DFT results

Q: What does r²SCAN give for Ni2Cu (space group P-3m1, No. 164)?
A: The maximum local moment m_max is 0.70 μB, the net magnetization is 0.46 T, the absolute DOS spin polarization at EF is 73 % and the FM stabilisation energy against the most favourable competing order is 5 meV per magnetic atom.